Crystal  Space group  System  Theory  Result
SrBi2O4  C2/m  H substituting for O (site 3 of 4), 1 in 16  DFT-PBEsol  calculated widest gap near the Fermi level 2.325 eV; calculated gap between filled and empty levels 0.000 eV
Rb2MgCl2I2  I4/mmm, tetragonal  (100) face, 5.1 Å thin film  mBEEF  ionization energy 6.21 eV